When TiNiCu2 in F-43m is calculated with GGA-PBEsol (remark: without LO-TO splitting), the highest phonon wavenumber at q = 0 (without LO–TO splitting) is 269 cm-1.
We ran r²SCAN+rVV10 on TaPt2SSe5 in P3m1 (remark: without LO-TO splitting) and found that its highest phonon wavenumber at q = 0 (without LO–TO splitting) is 326 cm-1.
We ran PET-MAD-S 1.6 (machine-learned potential) on La2Pt4InPb3 in P-4m2 (remark: without LO-TO splitting) and found that its highest phonon wavenumber at q = 0 (without LO–TO splitting) is 166 cm-1.
We ran HSE06 hybrid DFT on Ti2IrSi2 in P4/mbm (remark: without LO-TO splitting) and found that its highest phonon wavenumber at q = 0 (without LO–TO splitting) is 495 cm-1.
When LuSbO4 in I4_1/a is calculated with MACE-MPA-0 (machine-learned potential) (remark: without LO-TO splitting), the highest phonon wavenumber at q = 0 (without LO–TO splitting) is 700 cm-1.
When YTiZrIr2 in I-4m2 is calculated with HSE03 (remark: without LO-TO splitting), the highest phonon wavenumber at q = 0 (without LO–TO splitting) is 277 cm-1.
When Ag4Au5Mn in P2/m is calculated with GGA-PBEsol (remark: not the ground state; without LO-TO splitting), the highest phonon wavenumber at q = 0 (without LO–TO splitting) is 197 cm-1.
When NbCu3Al in Cmcm is calculated with GGA-PBEsol (remark: without LO-TO splitting), the highest phonon wavenumber at q = 0 (without LO–TO splitting) is 304 cm-1.
When Ti8Fe3Ag in P4/mmm is calculated with EAM (force field) (remark: without LO-TO splitting), the highest phonon wavenumber at q = 0 (without LO–TO splitting) is 285 cm-1.
We ran r²SCAN+D3(BJ) on COSe in R3m (remark: without LO-TO splitting) and found that its highest phonon wavenumber at q = 0 (without LO–TO splitting) is 2014 cm-1.
We ran r2SCAN meta-GGA on CsCl-type ScAu (remark: without LO-TO splitting) and found that its highest phonon wavenumber at q = 0 (without LO–TO splitting) is 146 cm-1.
When W2TiSe6 in P-6m2 is calculated with rVV10 (remark: without LO-TO splitting), the highest phonon wavenumber at q = 0 (without LO–TO splitting) is 315 cm-1.
When PbZn2O3 in Immm is calculated with GGA-PBEsol (remark: without LO-TO splitting), the highest phonon wavenumber at q = 0 (without LO–TO splitting) is 535 cm-1.
We ran GGA-PBEsol on Li4NiN2 in Immm (remark: not the ground state; without LO-TO splitting) and found that its highest phonon wavenumber at q = 0 (without LO–TO splitting) is 771 cm-1.
When HfSiGe2 in Amm2 is calculated with PET-OMat-S (machine-learned potential) (remark: without LO-TO splitting), the highest phonon wavenumber at q = 0 (without LO–TO splitting) is 349 cm-1.
When ScAgCu4 in F-43m is calculated with PET-OMat-S (machine-learned potential) (remark: without LO-TO splitting), the highest phonon wavenumber at q = 0 (without LO–TO splitting) is 308 cm-1.